First-principles data

We ran the RPA on formation and cohesion (on r2SCAN's orbitals) on Co2P [Pnma] and found that its cohesive energy by the RPA is 4.29 eV per atom. We ran the RPA on formation and cohesion (on r2SCAN's orbitals) on ZrNbCN [P4/nmm] and found that its cohesive energy by the RPA is 7.44 eV per atom.